DFT results

We ran DFT-r2SCAN on monoclinic Y6Zn2S3 (C2/m, No. 12) and found that its volume is 24.3 Å³/atom.
We ran DFT-r2SCAN on NaNbO2F2 (P21/c) and found that its mean Bader charge (Na) is 0.91 e, its mean Bader charge (Nb) is 2.96 e, its mean Bader charge (O) is -1.16 e and its mean Bader charge (F) is -0.77 e.
We ran DFT-r2SCAN on trigonal Mg2Ag9Al4 (P-3m1, No. 164) and found that its absorption of a small sphere in water (400 to 700 nm) is 15 μm²/μm³ and its absorption of a small sphere in water (700 to 1350 nm) is 4.3 μm²/μm³.
We ran DFT-r2SCAN on cubic ScMgAgAu (F-43m, No. 216) and found that its interband ε2 (3 eV) is 6.6 and its interband ε2 (5 eV) is 8.8.
We ran DFT-r2SCAN on tetragonal Ba2Au3Al4Ge (P-4m2, No. 115) and found that its mean Bader basin volume (Ba) is 25.2 Å³, its mean Bader basin volume (Au) is 34.2 Å³, its mean Bader basin volume (Al) is 11.4 Å³ and its mean Bader basin volume (Ge) is 27.5 Å³.
We ran r2SCAN+rVV10 on tetragonal FrLiPo (P4/nmm, No. 129) and found that its nearest neighbours (Li–Po) is 2.98 Å and its nearest neighbours (Fr–Li) is 3.93 Å.
When hexagonal CeNiSn (P6_3/mmc, No. 194) is calculated with DFT-HSE06, the calculated band gap is 0.00 eV.
We ran DFT-r2SCAN on orthorhombic Mg2RuIrP2 (Ibam, No. 72) and found that its reflectance (450 nm) is 38 %, its reflectance (550 nm) is 33 %, its reflectance (633 nm) is 36 % and its reflectance (650 nm) is 38 %.
We ran r2SCAN+rVV10 shifted to the HSE06 gap on orthorhombic ordered K0.75Na0.25Te (Immm, No. 71) and found that its refractive index at 589 nm (along a) is 1.93, its refractive index at 589 nm (along b) is 3.05 and its refractive index at 589 nm (along c) is 1.98.
When monoclinic Ni2VSe4 (C2/m, No. 12) is calculated with DFT-r2SCAN, the electrons per atom (filled shells, Ni 3d) is 8.6, the band centre from the Fermi level (filled shells, Ni 3d) is -2.57 eV, the electrons per atom (filled shells, V 3d) is 3.8, the band centre from the Fermi level (filled shells, V 3d) is -2.24 eV, the electrons per atom (filled shells, Se 4p) is 4.6 and the band centre from the Fermi level (filled shells, Se 4p) is -3.74 eV.
When tetragonal MgCuAg2 (I-4m2, No. 119) is calculated with DFT-r2SCAN, the interband ε2 (3 eV) is 9.7 and the interband ε2 (5 eV) is 3.3.
When hexagonal FrAs4O6Br (P6/mmm, No. 191) is calculated with r2SCAN+rVV10, the electron mass (in the ab plane) is 0.32 m_e and the electron mass (along c) is 0.97 m_e.
When hexagonal TiAs (P6_3/mmc, No. 194) is calculated with DFT-r2SCAN, the electrons per atom (filled shells, Ti 3d) is 2.9, the band centre from the Fermi level (filled shells, Ti 3d) is -2.51 eV, the electrons per atom (filled shells, As 4s) is 1.6, the band centre from the Fermi level (filled shells, As 4s) is -11.69 eV, the electrons per atom (filled shells, As 4p) is 3.9 and the band centre from the Fermi level (filled shells, As 4p) is -3.77 eV.
When orthorhombic LaCo2Ga3 (Cmcm, No. 63) is calculated with DFT-r2SCAN, the resistivity times mean free path along worst axis is 54.6 ×10⁻¹⁶ Ω m².
We ran DFT-r2SCAN on V2Ni6Pd (C2/m) and found that its absorption of a small sphere in water (400 to 700 nm) is 7.7 μm²/μm³ and its absorption of a small sphere in water (700 to 1350 nm) is 2.4 μm²/μm³.
We ran DFT-r2SCAN on Fe2Bi3 (R-3c) and found that its nearest neighbours (Fe–Fe) is 2.48 Å and its nearest neighbours (Fe–Bi) is 2.75 Å.
When monoclinic Nb2CoAs (P2_1/m, No. 11) is calculated with DFT-r2SCAN, the volume is 15.4 Å³/atom.
When Ti6CP2 (C2/m) is calculated with DFT-r2SCAN, the elastic constant (C44) is 121 GPa, the elastic constant (C55) is 106 GPa, the elastic constant (C66) is 118 GPa, the elastic constant (C15) is -8.5 GPa, the elastic constant (C25) is 3.1 GPa and the elastic constant (C35) is 10.5 GPa.
We ran DFT-r2SCAN on triclinic CsGaSn2F8 (P-1, No. 2) and found that its electron mass (at 5° from the normal to the ab plane) is 0.37 m_e, its electron mass (at 12° from [1−10]) is 1.7 m_e and its electron mass (at 14° from [110]) is 2.2 m_e.
When tetragonal Mn2PtGa (P4/mmm, No. 123) is calculated with DFT-r2SCAN, the nearest neighbours (Mn–Ga) is 2.74 Å and the nearest neighbours (Mn–Pt) is 2.74 Å.
When hexagonal Nb2CSe (P6_3/mmc, No. 194) is calculated with DFT-r2SCAN, the mean Bader charge (Nb) is 1.48 e, the mean Bader charge (C) is -1.85 e and the mean Bader charge (Se) is -1.11 e.
When hexagonal Sc2PdSi3 (P6/mmm, No. 191) is calculated with DFT-r2SCAN, the unscreened plasma energy of free electrons is 3.35 eV, the lowest plasmon is 16.15 eV, the sunlight absorbed by an opaque piece is 48 %, the daylight through a 10 nm film is 23 %, the width of hyperbolic range is 0.00 eV and the mean interband ε2 from 800 to 2500 nm is 22.
We ran r2SCAN+U on orthorhombic Mn2GeO4 (Imma, No. 74) and found that its calculated band gap is 1.06 eV.
We ran r2SCAN+U on trigonal RbMnPuBr6 (P-31c, No. 163) and found that its band centre from the valence band top (filled shells, Pu 5f) is -0.57 eV, its electrons per atom (filled shells, Br 4p) is 5.5 and its band centre from the valence band top (filled shells, Br 4p) is -2.03 eV.